Computed values

Ta_Si at the (011) twin boundary in C54 TiSi2, solute on the silicon site, offset 1.1 Å from the boundary plane, 1.13 nm² of GB area per solute, lattice constants a < b < c | DFT (r2SCAN) (remark: not checked against measurements) | impurity segregation energy with respect to a substitutional lattice site in bulk TiSi2 (negative if bound) -0.11 eV